Simulation summary

* Ba-doped polar orthorhombic Hf0.5Zr0.5O2 (Pca2₁) with Ba on 6.25% of cation sites and charge-compensating vacancies on 3.12% of O sites, +2% biaxially strained (111) film, disorder represented by a single Hf15Zr15Ba2O62 SQS, concerted polarization flip along the tetragonal pathway: HSE06 on r²SCAN+rVV10 geometries (remark: not checked against measurements; the polar phase is strongly distorted; the tetragonal structure is distorted; the reversed state isn't stable) energy barrier to attain the tetragonal phase 18.5 meV per formula unit
* Eu-doped polar orthorhombic Hf0.5Zr0.5O2 (Pca2₁) with Eu on 12.5% of cation sites and charge-compensating vacancies on 3.12% of O sites, zero external stress, single Hf14Zr14Eu4O62 SQS cell, concerted ferroelectric switching via tetragonal geometry: r²SCAN+rVV10 (remark: not checked against measurements; the tetragonal structure is distorted; the reversed state isn't stable) energy barrier to attain the tetragonal phase 23.6 meV per formula unit